Simulation summary

HSE06 gives SrSmAlO₄ (space group I4mm, #107) (remark: 4f levels left out) a calculated direct band gap of 5.21 eV.